Calculated properties

We ran r²SCAN on Ag2CdSiTe4 in I-4 and found that its crystallographic density Dx is 5.70 g/cm^3, its decomposition energy (negative if stable) is -3 meV per atom and its E_coh per atom is 2.80 eV atom⁻¹.

When ScNbO₄ in C2/c, monoclinic is calculated with r²SCAN, the optical dielectric constant is 5.16, the lowest zone-centre optical mode frequency is 124 1/cm and the max. Gamma-point phonon frequency (incl. LO/TO splitting) is 851 1/cm.